{"compound": "FeIn2O4(OH)", "space_group": "#160", "method": "r2SCAN+rVV10", "largest atomic moment [μB]": 3.67, "magnetisation [T]": 0.00, "lead of parallel spins over the best other order [meV per magnetic atom]": -286}
{"compound": "magnesium tetrafluoroborate (Mg(BF4)2)", "space_group": "#164", "method": "vdW-DF-cx", "density [g/cm³]": 2.46, "energy above competing phases [meV/atom]": -29}
{"compound": "Na3Ni2O5", "space_group": "#12", "method": "DFT (r2SCAN)", "magnetic moment [μB per atom]": 0.13}
{"compound": "Mn3Ga2O8", "space_group": "#2", "method": "DFT (r2SCAN)", "volume [Å³ per atom]": 10.9}